Computed values

## Bi2Te2S in P2_1/m, p-type conduction
HSE06 + spin-orbit coupling results
peak thermoelectric power factor per relaxation time at room temperature: 17 ×10¹⁰ W/(m K² s)
peak thermoelectric power factor per relaxation time at 600 K: 28 ×10¹⁰ W/(m K² s)
peak thermoelectric power factor per relaxation time at 900 K: 32 ×10¹⁰ W/(m K² s)

## Sc3C4 in P4/mnc
DFT (r2SCAN) results
scandium phonon band centre: 249 cm⁻¹
carbon phonon band centre: 587 cm⁻¹